Calculated properties

Compound; Symmetry; System; Functional; Volume per atom [Å³ per atom]
Al2CS; P-4m2, No. 115; at 6 GPa; DFT-PBEsol; 14.5